r2SCAN meta-GGA run on Sr3OS2 (#164) finished: E_f = -2.55 eV per atom
r²SCANh run on Mg4ZnO5 (R-3m), +1.6% biaxial strain in the (0001) plane, other dimensions held finished: calculated energy gap = 4.94 eV